* tetratantalum hafnium pentacarbide (HfTa4C5) (space group I4/m, tetragonal), S_C (next to 2 Hf and 4 Ta), on 1 of 15 sublattice sites: HSE06 average DOS within approximately ±0.4 eV of the Fermi level 0.272 states/eV per atom
* Ga1 Rh1 Y1 (space group Pnma, orthorhombic): vdW-DF average DOS within approximately ±0.4 eV of the Fermi level 0.598 states/eV per atom
* Al6 Co2 Cu3 Ni1 (space group Cm, monoclinic), Pd_Cu (site 2 of 3), on 1 of 9 sublattice sites: r2SCAN average DOS within approximately ±0.4 eV of the Fermi level 0.307 states/eV per atom, spin polarization P close to the Fermi level -17.09 %
* Ge1 La2 Pt4 Si3 (space group P-4m2, tetragonal), neutral N_i, 30 atoms/cell: PBEsol average DOS within approximately ±0.4 eV of the Fermi level 0.419 states/eV per atom
* Ba6 N1 Pd1 (space group R-3, rhombohedral), As_N, on 1 of 4 sublattice sites: r2SCAN+SOC average DOS within approximately ±0.4 eV of the Fermi level 0.955 states/eV per atom
* Cr4 Ga1 W1 (space group F-43m, cubic), Cd_Ga, on 1 of 4 sublattice sites: MS2 average DOS within approximately ±0.4 eV of the Fermi level 0.561 states/eV per atom
* Nb1 O12 Ti5 (space group C2/m, monoclinic), neutral v_O (site 4 of 5), 36 atoms/cell: HSE06 average DOS within approximately ±0.4 eV of the Fermi level 0.313 states/eV per atom
* N1 Sn1 Zr3 (space group Cmcm, orthorhombic): HSE06 average DOS within approximately ±0.4 eV of the Fermi level 0.376 states/eV per atom
* Ti8GaC4 (space group C2/m), Mn substituting for Ti (site 2 of 2), 1 in 16: PBEsol (remark: doubtful: it relaxed to a cell whose proportions differ from the given one's by over 8%) average DOS within approximately ±0.4 eV of the Fermi level 0.623 states/eV per atom
* WVS4 (space group P-3m1), As substituting for S (site 1 of 4), 1 in 24: rVV10 average DOS within approximately ±0.4 eV of the Fermi level 0.320 states/eV per atom, spin polarization P close to the Fermi level -7.87 %, net spin magnetic moment per cell 4.854 μB, largest local spin magnetic moment μ_spin 0.785 μB
* MnAgIn2Te4 (space group I-42m), Hg substituting for In, 1 in 8: r2SCAN average DOS within approximately ±0.4 eV of the Fermi level 0.272 states/eV per atom, spin polarization P close to the Fermi level -59.45 %, net spin magnetic moment per cell 17.62 μB, largest local spin magnetic moment μ_spin 4.161 μB
* Ag5 Au1 (space group P-62m, hexagonal), Pd_Ag (next to 9 Ag and 3 Au), on 1 of 30 sublattice sites: HSE06 average DOS within approximately ±0.4 eV of the Fermi level 0.230 states/eV per atom
* Ag1 Cu1 Sn1 Te3 (space group P2_1/m, monoclinic), neutral Te_Sn, 24 atoms/cell: HSE06 average DOS within approximately ±0.4 eV of the Fermi level 0.416 states/eV per atom
* La2 P1 Pt8 (space group Cm, monoclinic), neutral v_La, 33 atoms/cell: HISS average DOS within approximately ±0.4 eV of the Fermi level 0.334 states/eV per atom
* TiNbC (space group R3m), Si substituting for C (site 2 of 2), 1 in 8: r2SCAN average DOS within approximately ±0.4 eV of the Fermi level 0.614 states/eV per atom
* Au2 Ga2 Sr1 (space group Cmme, orthorhombic), Ge_Ga (5-fold site), on 1 of 12 sublattice sites: PBEsol average DOS within approximately ±0.4 eV of the Fermi level 0.419 states/eV per atom